tetragonal niobium fluoride (NbF₄) (I4/mmm, No. 139), (102) facet | r²SCAN+rVV10 | surface formation energy 0.41 J m-2